Q: What does HSE06 on r2SCAN geometries give for an O atom (bonded to 1 Ga and 3 Zn; to 4 Zn without the defect; 2.68 Å from the defect) at an O vacancy with one H 2.2 Å away (charge -1; as H on metal; the missing O was bonded to 1 Ga and 3 Zn; the metals nearest to the vacant site are Ga at 1.5 Å, Zn at 1.7 Å, Zn at 1.8 Å, Zn at 2.0 Å and Ga at 3.3 Å) in amorphous Ga-Zn-O with Ga:Zn = 1:1 (remark: such values missed their lab check; a learned potential made the glass; metals trap two of the electrons)?
A: The quadrupole coupling C_Q of ¹⁷O is 1.75 MHz.

Task: estimate the r2SCAN result for an O atom (bonded to 3 In and 1 Zn; 2.72 Å from the defect) at an O vacancy (charge 0; the missing O was bonded to 1 In, 1 Ga and 2 Zn; nearest metals Ga at 1.3 Å, Zn at 1.8 Å, Zn at 1.9 Å, In at 2.4 Å and In at 3.3 Å) in amorphous indium gallium zinc oxide with an atomic ratio of In:Ga:Zn = 2:3:1 (remark: such values missed their lab check; a learned potential made the glass; the sign means little, as η is near 1).
Answer: quadrupole coupling C_Q of ¹⁷O 1.82 MHz and field-gradient asymmetry η 0.97

Q: What does r2SCAN with semicore states give for an O atom (bonded to 1 In and 2 Ga at 1.80 to 2.18 Å) in amorphous In-Ga-O with In:Ga = 1:5 (defect-free, quenched sample 3) (remark: such values missed their lab check; a learned potential made the glass)?
A: The quadrupole coupling C_Q of ¹⁷O is 4.45 MHz.

Q: What does r2SCAN give for an O atom (bonded to 3 Ga; 2.92 Å from the defect) at an O vacancy (charge +2; the missing O was bonded to 1 In and 2 Ga; nearest metals Ga at 2.4 Å, In at 2.5 Å, Ga at 2.5 Å, In at 3.1 Å and Ga at 3.6 Å) in amorphous In-Ga-O with In:Ga = 1:2 (remark: such values missed their lab check; a learned potential made the glass; includes a lasting rearrangement of the glass)?
A: The quadrupole coupling C_Q of ¹⁷O is 4.41 MHz and the field-gradient asymmetry η is 0.77.